- WIr2Co (Amm2): PBEsol density of electronic states g(E) within roughly 0.4 eV on either side of the Fermi level 0.675 states/eV per atom, near-EF spin polarization 2.14 %, maximum site-projected spin moment 0.526 μ_B